When monoclinic HfMn2Si2O9 (space group Cm) is calculated with r2SCAN+U+rVV10, the crystallographic density D_x is 4.92 g/cm^3.
When orthorhombic Rh2Ni2O5 (space group Pba2) is calculated with r2SCAN+U, the magnetic moment is 0.0 Bohr magnetons per atom.